DFT results

When monoclinic BiGaIn2S6 (space group Cm, monoclinic) is calculated with HSE06+D3(BJ) (remark: doubtful: the cell and its end members may not have kept one structure), the excess enthalpy over a mechanical mixture of Cmc21 BiInS3 and Cmc21 GaInS3 is 74.16 meV per atom.